Task: estimate the EV93 result for Si substituting for Ga (next to 3 As and 1 P) in Ga3Al3PAs5 (Pmm2) (1 in 6).
Answer: computed widest DOS gap near the Fermi level EF 1.452 eV and computed gap between the highest occupied and lowest unoccupied levels 0.000 eV

Q: What does r²SCAN give for the Ir₂Pt(1 0 0) surface (I4/mmm, No. 139) (9.6 Å film)?
A: The work function Φ is 5.01 eV.

Q: What does SG4 give for SnGe6Si (Pm)?
A: The computed gap between the highest occupied and lowest unoccupied levels is 0.000 eV.

Q: What does r2SCAN+rVV10 give for Li₃SbNi₂O₆ (C2/m, No. 12)?
A: The formation enthalpy is -1.81 eV atom⁻¹.